Computed values

compound; space group; system; theory; remark; calculated bandgap [eV]
Hf2TaC3; Immm; -; LAK; -; 0.00
SnGe2Te3; P-3m1; +3% axial strain in the [11-20] direction; DFT (r2SCAN); -; 0.00
ZrNb5N6; Cmmm; at 6 GPa; DFT (r2SCAN); -; 0.00
Sr2NbSnO6; I4/m; -; RPBE; -; 0.00
Al3BN4; Pm; at 6 GPa; HSE06@PBE; -; 5.74
Mg3ZnO4; Cmmm; biaxial ε_∥ = +2.4%, (001) plane; GW (G0W0 from PBE); -; 5.14
SnCdSe2; P4/mmm; -1.2% uniaxial strain along [001]; DFT (PBEsol); -; 0.00
In3AlSb4; Pmm2; biaxial ε_∥ = -1.5%, (100) plane; optB88-vdW; doubtful: the gap is so narrow that the bands may be crossed or inverted; 0.10
Hg6Se3TeS2; P2; -; DFT (r2SCAN); -; 0.89
Cr4S3Se3; R3; +1.6% uniaxial strain along [0001]; DFT (PBEsol); -; 0.16
InGa2ScN4; P3m1; -1% axial strain in the [0001] direction; HSEsol; -; 2.25
AlTaO4; I-4m2; on the lattice of ScTaO4; DFT (PBE); -; 2.54